We ran PBE0 on trigonal Hg2Zn2S3Te [P3m1, trigonal] and found that its calculated E_g (direct) is 0.593 eV.
We ran HISS on orthorhombic hafnium disulphide (HfS2) [Pnma, orthorhombic] and found that its calculated E_g (direct) is 1.758 eV.
When Mg2AgGaTe4 [I-42m] is calculated with PBEsol, the m_e* is 0.12 m_e.
When orthorhombic Ca2GeSi [Amm2, orthorhombic] is calculated with PBEsol, the calculated energy gap is 0.00 eV.
We ran r²SCAN on LaYIr2Al [C2] and found that its density of states within about 0.4 eV of the Fermi energy is 0.573 states/eV per atom.
When tetragonal SrMoSe4 [I41/a, tetragonal] is calculated with DD-r2SCANH, the calculated energy gap is 1.11 eV.
We ran SevenNet-l3i5 (machine-learned potential) on MgPbSn4Se6 [P2/m] (+2.4% shear strain between [001] and [010]) (remark: without LO-TO splitting) and found that its maximum zone-center phonon frequency (no LO-TO splitting) is 193 1/cm.
We ran r²SCAN on tetragonal CdZr [P4/nmm, tetragonal] and found that its resistivity ρ at 300 K is 30.5 uOhm cm.
When orthorhombic W2Ti [Cmmm, orthorhombic] is calculated with HSE06 (remark: doubtful: it includes the strain energy of another functional's geometry), the formation enthalpy is 0.07 eV atom⁻¹.
When monoclinic GeSi3C3Sn [Pm, monoclinic] is calculated with PBEsol, the minimum optical phonon frequency ω_min at the Γ point (imaginary modes negative) is 79.83 1/cm.
When monoclinic Sn3S4Se2 [C2/m, monoclinic] is calculated with HSE06+D3(BJ), the formation enthalpy is -0.56 eV atom⁻¹.
We ran rev-vdW-DF2 on La4Pt2CuAg5 [Fmm2] (remark: doubtful: it includes the strain energy of another functional's geometry) and found that its E_mix (ref. La2PtCu3 and La2PtAg3, both Pmm2) is 15.18 meV/atom.
When trigonal HgPbSe [P3m1, trigonal] is calculated with optPBE-vdW (remark: doubtful: it relaxed to a cell whose proportions differ from the given one's by over 8%), the m_e* is 0.24 m_e.
We ran PBEsol on tetragonal Cs2TlVSe4 [I-42m, tetragonal] (at 1 GPa) and found that its calculated E_g (direct) is 1.625 eV.
We ran AM05 on monoclinic HgZn3Te2S2 [Cm, monoclinic] and found that its atomic volume is 25.1 Å^3/atom.
When cubic ScTiMn4 [F-43m, cubic] (ε_biax = -1% in the (111) plane) is calculated with PBEsol, the total magnetic moment per atom is 0.25 Bohr magnetons per atom.
We ran LDA on tetragonal Cd4SnSe5 [I4/mmm, tetragonal] (uniaxially strained by +1% along [110]) and found that its density of states within about 0.2 eV of the Fermi energy is 0.195 states/eV per atom, its strain-induced change in total energy is 0.676 meV/atom and its axial stress under uniaxial loading (tensile positive) is 0.981 GPa.
We ran HSE06 on monoclinic TaNbMo2 [Pm, monoclinic] (remark: doubtful: it includes the strain energy of another functional's geometry) and found that its formation enthalpy is -0.10 eV atom⁻¹.
We ran PBEsol on tetragonal CaZr2Ni2 [I4/mmm, tetragonal] and found that its formation enthalpy is -0.16 eV atom⁻¹.
When monoclinic BaPbMgO2Br2 [Cm, monoclinic] is calculated with LDA (remark: doubtful: it includes the strain energy of another functional's geometry), the formation enthalpy is -2.23 eV atom⁻¹.
When cubic Nd3SrN [Pm-3m, cubic] is calculated with MACE-MPA-0 (machine-learned potential), the formation enthalpy is -0.38 eV atom⁻¹.
We ran HISS on CaGa2Se2Te2 [Cccm] and found that its m_e* is 0.33 m_e.
When trigonal CaSnSeO6 [P312, trigonal] is calculated with PBEsol, the minimum optical phonon frequency ω_min at the Γ point (imaginary modes negative) is 124.6 1/cm, the one-third of the trace of the high-frequency dielectric tensor is 3.755, the long-wavelength refractive index n_∞ averaged over polarisation directions is 1.938 and the birefringence (n_e − n_o) is -0.206.
We ran r²SCAN on cubic ScMnCo4 [F-43m, cubic] and found that its total magnetic moment per atom is 1.67 Bohr magnetons per atom.